Calculated properties

When Pd3Sn (Fm-3m) is calculated with PET-MAD-S 1.6 (machine-learned potential), the formation enthalpy is -0.5 eV per atom.

When BaHfSe3 (I4/mcm) is calculated with PET-MAD-S 1.6 (machine-learned potential), the formation enthalpy is -1.9 eV per atom.